First-principles data

compound, space group, theory, crystal density [g cm⁻³], energy relative to competing phases [meV atom⁻¹], atomisation energy per atom [eV per atom], lab value
Zr3Pd4Bi4, I-42m, r2SCAN meta-GGA, 9.54, -30, 4.47, -
FeTa2O6, P42/mnm, r2SCAN meta-GGA, 8.21, -14, 6.92, density 7.9 g/cm³ (tapiolite)